DFT results

HSE12 run on cubic PbS2 in Pa-3, #205, (110) facet, thickness t = 9.7 Å finished: ionization energy = 5.10 eV